Simulation summary

Crystal  Symmetry  System  Functional  Remark  Result
carbon (C)  Fd-3m, #227  Pd_C center, charge +1, spin 1/2, about C3v symmetry, nucleus: C with 4 C at 1.52 to 1.55 Å, 5.44 Å from the atom with the most spin, mean of 3 alike  DD-PBE0 on HSE06 geometries  -  carbon-13 contact hyperfine coupling 7.20 MHz; dipolar ¹³C hyperfine coupling constant T (A∥ = a_iso + 2T) 1.01 MHz; net unpaired spin inside the atomic Voronoi polyhedron 0.007 electrons
4H-SiC  P63mc  As on Si's site next to Cl on C's site, 4H polytype, charge -1, spin 1/2, on the hexagonal site of C and the hexagonal site of Si, about C1 symmetry, nucleus: C with 4 Si at 1.84 to 1.89 Å, 1.84 Å from the atom with the most spin  r2SCAN on HSE06 geometries  in a test radical the isotropic part was over 25% off the all-electron value  carbon-13 contact hyperfine coupling 31.5 MHz; dipolar ¹³C hyperfine coupling constant T (A∥ = a_iso + 2T) 2.50 MHz